Simulation summary

According to RPBE, Si diffusion along the Σ5 (001) twist grain boundary in bcc W (remark: the same calculation in r2SCAN missed its lab check) has a migration energy of the Si interstitial or interstitialcy along [310] of 1.73 eV and a migration energy of the Si interstitial or interstitialcy along [-130] of 1.73 eV.